First-principles data

At the DFT-r2SCAN level, Bi$_3$CmRu$_4$O$_{14}$ (R$\bar{3}$m) shows a formation energy with spin-orbit coupling of -1.425 eV/atom and a states at Fermi level with spin-orbit coupling of 0.26 per eV per atom.
At the DFT-r2SCAN level, CmSiO4 (I41/amd) shows a formation energy with spin-orbit coupling of -2.997 eV/atom and a states at Fermi level with spin-orbit coupling of 0.61 per eV per atom.
According to DFT-r2SCAN, Ba$_2$LuCmO$_6$ (Fm$\bar{3}$m) has a formation energy with spin-orbit coupling of -3.129 eV/atom and a states at Fermi level with spin-orbit coupling of 0.29 per eV per atom.
At the DFT-r2SCAN level, LiCm2IrO6 (P21/c) shows a formation energy with spin-orbit coupling of -2.462 eV/atom.
According to DFT-r2SCAN, Ra5CmO6 (C2/m) has a formation energy with spin-orbit coupling of -2.584 eV/atom and a states at Fermi level with spin-orbit coupling of 0.19 per eV per atom.
At the DFT-r2SCAN level, CrCmOTe$_2$ (C2/m) shows a formation energy with spin-orbit coupling of -1.658 eV/atom and a states at Fermi level with spin-orbit coupling of 0.16 per eV per atom.